DFT results

LAK on r2SCAN geometries predicts that an In atom (bonded to 5 O at 2.05 to 2.33 Å) in amorphous InGaZnO4 of low density (5.24 g/cm³) (defect-free, quenched sample 1) (remark: such values missed their lab check, which had only other elements; a learned potential made the glass) has a ¹¹⁵In quadrupolar coupling constant C_Q of 272 MHz.